Formula  Symmetry  System  Functional  Remark  Result  expt.
orthorhombic Ta$_{2}$NbC$_{3}$  Immm, #71  -  DFT-PBEsol  -  D(E) averaged from about 0.2 eV below to about 0.2 eV above E$_{F}$ 0.314 states/eV per atom  -
trigonal Ge$_{2}$Pb$_{3}$C$_{3}$Sn$_{2}$  P3m1, #156  -  RPBE  -  D(E) averaged from about 0.2 eV below to about 0.2 eV above E$_{F}$ 0.466 states/eV per atom  -
cubic PdSi (palladium monosilicide)  P2$_{1}$3, #198  in the CoSi lattice  r²SCAN+rVV10  -  D(E) averaged from about 0.2 eV below to about 0.2 eV above E$_{F}$ 0.284 states/eV per atom  -
hexagonal VMoSi  P$\bar{6}$2m, #189  pressurized to 3 GPa  DFT-PBE  -  D(E) averaged from about 0.2 eV below to about 0.2 eV above E$_{F}$ 0.501 states/eV per atom  -
trigonal W$_{2}$MoCrN$_{4}$  P$\bar{3}$m1, #164  under uniaxial strain of +0.75% in the [11$\bar{2}$0] direction  DFT (LDA)  doubtful  D(E) averaged from about 0.2 eV below to about 0.2 eV above E$_{F}$ 0.447 states/eV per atom; strain energy E$_{s}$ 0.952 meV atom⁻¹; σ (uniaxial, tension positive) 4.394 GPa  -
monoclinic GeSi$_{3}$C  Cm, #8  +3% isotropic strain within the (001) plane  DFT-PBEsol  -  D(E) averaged from about 0.2 eV below to about 0.2 eV above E$_{F}$ 0.047 states/eV per atom; average in-plane stress (tensile positive) 6.076 GPa  -
MgAu2PbSn2  R3m  -  RPBE  -  D(E) averaged from about 0.2 eV below to about 0.2 eV above E$_{F}$ 0.418 states/eV per atom  -
monoclinic ordered CrHf$_{0.5}$Ti$_{0.5}$N$_{2}$  P2/m, #10  -  WC  -  D(E) averaged from about 0.2 eV below to about 0.2 eV above E$_{F}$ 0.257 states/eV per atom; spin polarization near E$_{F}$ -65.95 %; largest local magnetic moment (spin contribution) 2.032 Bohr magnetons  -
cubic ordered Ga$_{0.5}$Al$_{0.5}$  Pm$\bar{3}$m, #221  -  DFT-PBEsol  -  D(E) averaged from about 0.2 eV below to about 0.2 eV above E$_{F}$ 0.402 states/eV per atom; ⟨v$_{F}$⟩ 16.16 10⁵ m/s; energy difference ΔE with respect to the Cm phase 56.94 meV atom⁻¹  -
cubic Mn (elemental manganese)  Im$\bar{3}$m, #229  -  DFT-PBEsol  not the ground state  D(E) averaged from about 0.2 eV below to about 0.2 eV above E$_{F}$ 1.958 states/eV per atom; ⟨v$_{F}$⟩ 2.766 10⁵ m/s; spin polarization near E$_{F}$ 48.71 %; Hill-averaged shear modulus G$_{H}$ 62.64 GPa; Hill-averaged Young's modulus 174.1 GPa; elastic stiffness constant C$_{11}$ 281.0 GPa  Mn (I-43m): shear modulus = 76 GPa, Young's modulus = 191 GPa (293 K, annealed)
orthorhombic HfPtSi$_{4}$  Amm2, #38  pressurized to 4 GPa  DFT-PBE  -  D(E) averaged from about 0.2 eV below to about 0.2 eV above E$_{F}$ 0.464 states/eV per atom  -
WTaP2I2  P-6m2, #187  -  DFT-PBE  -  D(E) averaged from about 0.2 eV below to about 0.2 eV above E$_{F}$ 0.838 states/eV per atom  -
monoclinic IrTe$_{2}$ (iridium ditelluride)  C2/m, #12  -  PBE+D3(BJ)  -  D(E) averaged from about 0.2 eV below to about 0.2 eV above E$_{F}$ 0.187 states/eV per atom; E − E$_{pyrite}$ -43.81 meV atom⁻¹  -
monoclinic ordered Sn$_{0.25}$Si$_{0.75}$C  Cm, #8  -  GFN1-xTB (tight binding)  -  D(E) averaged from about 0.2 eV below to about 0.2 eV above E$_{F}$ 0.250 states/eV per atom  -
RuNiCu3  I4mm  -  LAK  -  D(E) averaged from about 0.2 eV below to about 0.2 eV above E$_{F}$ 0.913 states/eV per atom  -
B2 AlRu  Pm$\bar{3}$m, #221  -  DFT-PBEsol  -  D(E) averaged from about 0.2 eV below to about 0.2 eV above E$_{F}$ 0.785 states/eV per atom; ⟨v$_{F}$⟩ 5.629 10⁵ m/s  -